Calculated properties

We ran transition-state theory on rev-vdW-DF2//r2SCAN+rVV10 on the reaction [C2H3O2]* + Ru(tmm)(CO)3 → [C2H3O2]Ru(tmm)(CO)2* + CO (Ru(tmm)(CO)3 = tricarbonyl(trimethylenemethane)ruthenium) at a full inhibitor layer of acetic acid (bound by AcOH + OH* → C2H3O2* + H2O; 5.4 per nm²), less one molecule per cell, on amorphous Al2O3 surface with an OH density of 7.2 nm⁻² (1.11 nm² supercell, gas pressure 10 Pa) (remark: not checked against measurements; an unconfirmed saddle; one patch of a glass that a learned potential made; the reference layer relaxed to a lower form; the slab has a lower form; with estimated vibrations) and found that its kB T² d ln k/dT for the reaction from the adsorbed state at 250 °C is 1.82 eV, its log k (base 10, k in s⁻¹) for the surface reaction from the adsorbed state at 250 °C is -5.5, its log10(k_rev/s⁻¹) at 250 °C is 6.2 and its log10 of the probability of reaction per gas-surface collision at 250 °C is -19.5. When the aqueous cleavage of the Y-O bond of Y(OH)F(H2O)-OY(OH)2(H2O) (a cluster model of Y2O3) by HF (3 further explicit waters, etchant at 1 mol/L, a path on which the metal first binds the new group) is calculated with ωB97M-V/SMD//B3LYP-D4 (remark: this method missed its lab check; includes the metal's uptake of water; the metal may hold too few waters; forms with a further bridge, which can be much lower, were left out), the relative electronic energy of the product complex (separated reactants set to zero) is -173.2 kJ mol⁻¹. When HfF4 adsorbed on W(110), with half a layer of O in threefold hollows (2×1) (coverage 0.88 per nm², intact) is calculated with r2SCAN+rVV10, the Q_Bader(adsorbate), net is -0.07 e and the ΔWF on adsorption is 0.64 eV. When gas-phase elimination of atomic iodine from AlHI2⁺ yielding AlHI⁺ is calculated with ωB97M-V//ωB97X-D3(BJ) (remark: not checked against measurements), the E_diss at 0 K is 1.13 eV. When the NH2/In0.5Ga0.5As(110) adsorption system with a bare substrate (molecularly adsorbed at 0.69 per nm²) is calculated with HSE06-D3//r2SCAN+rVV10 (remark: the same calculation in r2SCAN+rVV10 missed its lab check; the alloy is an ordered stand-in), the electronic adsorption energy ΔE_ads, exothermic negative is -1.82 eV. We ran optB88-vdW//rev-vdW-DF2 on N(CH3)3 on the Al-terminated (110) surface of Al3Ta (remark: the same calculation in rev-vdW-DF2 missed its lab check) and found that its adsorbate binding energy (negative = attractive) is -1.14 eV and its formation energy (gas-phase references: CH4, NH3, H2) is 1.48 eV. When Sn_i in monoclinic HfO2 (in the most stable geometry along its diffusion pathway) is calculated with HSE06 (remark: not checked against measurements), the algebraically smallest eigenvalue of Pij, the elastic dipole tensor, in the 0 charge state (positive if the crystal expands) is 12.0 eV, the intermediate eigenvalue of the elastic dipole tensor in charge state 0 (positive for lattice expansion) is 28.3 eV and the highest principal component of the elastic dipole tensor, P_max (charge state 0, positive for expansion of the host) is 33.5 eV. When the reaction Si3H8(g) → Si2H5* + SiH3* (dissociative adsorption; the two halves go to facing atoms of two dimer rows) at whichever two nearby dimer atoms give the lowest path (bare Si and bare Si) on 2×1 reconstruction of the clean Si(001) surface (lateral cell area of 2.36 nm²) is calculated with r2SCAN+rVV10, the zero-point correction to E_ads before reaction is 0.00 eV.